## V2Se3SN6Cl4 [#1]
r²SCAN+D3(BJ) results
ΔH_mix relative to VS2N3Cl2 (P-1) and VSe2N3Cl2 (P-1): -8.029 meV atom⁻¹